Computed values

* In3Se2S2 (110) (space group C2/m), thickness t = 11.1 Å: HSE06 work function Φ 5.26 eV
* AlY8 (101) (space group I4/mmm), thickness t = 8.7 Å: HSE06 work function Φ 2.93 eV
* CuNiCoTi, (110)-oriented film, ≈8 Å thick, Cu → Mo substitution at the outermost Cu sites: PBEsol work function Φ 4.32 eV
* AgLa2F8 (010) (space group C2/m), thickness t = 11.3 Å: PBEsol work function Φ 6.15 eV
* lithium hexachloroiridate(IV) (space group R-3), atomically thin sheet, thickness 1 layer: vdW-DF work function Φ 7.12 eV
* InBa2 (010) (space group Pnma), thickness t = 8.8 Å: PBEsol work function Φ 2.70 eV
* AlCuV, (001)-oriented film, ~8 Å thick: HSE06 (remark: doubtful) work function Φ 4.47 eV
* CoFe2Mn, (11-20)-oriented film, ≈7 Å thick, Mn → Ni substitution at the outermost Mn sites: PBEsol (remark: doubtful) work function Φ 4.38 eV
* V5Ge (100) (space group Cmmm), thickness t = 4.1 Å: BLYP work function Φ 3.69 eV
* LaCa4Se5, (001)-oriented film, roughly 15 Å in thickness, a {100} face of the cubic parent, outermost calcium substituted with zinc: HSE06 (remark: doubtful) work function Φ 5.13 eV
* Al3CuFe2, (110)-oriented film, ≈8 Å thick, Cu → Au substitution at the outermost Cu sites: r2SCAN work function Φ 4.85 eV
* Sn2Ga3RhY3, (10-10)-oriented film, ~12 Å thick, indexed on the ordered crystal's axes, outermost Sn replaced by Pb: HSE06 work function Φ 3.44 eV